formula & symmetry & system & method & average volume per atom [Å^3/atom] \\
\hline
HfTi$_8$ & Amm2 & +2% biaxial strain in the (001) plane & DFT (PBEsol) & 17.4 \\